Calculated properties

reaction of GeCl$_{4}$ with (CH$_{3}$)$_{3}$CNH$_{2}$ to form GeCl$_{3}$NHC(CH$_{3}$)$_{3}$ and HCl in the gas phase by ωB97X-D3(BJ) => r(Ge–N) for the bond formed in the first product 1.79 angstrom, BO_Mayer(Ge–N) of the new bond in product 1 1.13, Hirshfeld partial charge on the Ge atom of the first product 0.45 e, distance between the newly bonded H and Cl atoms in the second product 1.28 angstrom, Mayer bond order of the new H-Cl bond in the second product 0.99